| formula | space group | system | theory | result |
|---|---|---|---|---|
| Ge2 Te5 | C2/m, #12 | strained +3.6% in shear between [100] and [010] | PBEsol | E(ε) − E(0) 2.383 meV per atom; shear stress 0.714 GPa |
| In3 S2 Te2 | C2/m, #12 | constrained to the Sc3Te2S2 lattice | PBEsol | DOS within ~0.2 eV of EF 0.253 states/eV per atom |
| Cu2 Hf1 Mn1 S4 | I-42m, #121 | biaxially strained by +1% in the (010) plane | r2SCAN+rVV10 | magnetic moment 0.00 μB per atom |
| Ni1 O1 Zr3 | Cmcm, #63 | biaxially strained by +2.25% in the (010) plane | r²SCAN | E(ε) − E(0) 14.43 meV per atom; average of the two in-plane principal stresses (tension taken as positive) 6.229 GPa |